cubic RbNiF3: calculated and measured properties

Lattice constant a
- calculated, DFT-PBEsol: 4.037 Å
- calculated, DFT-r2SCAN: 4.059 Å
- calculated, DFT-PBE: 4.125 Å
- measured: 4.077 Å (cubic perovskite, metastable high-pressure phase)